rigid-ion Morse (force field) predicts that ZnMgO2 in P3m1, no. 156 has an energy per atom referenced to the Cm structure of 0.91 meV atom⁻¹.
MACE-MPA-0 (machine-learned potential) predicts that SiO2 in I41/amd has an energy per atom referenced to the Cm structure of 254.4 meV atom⁻¹.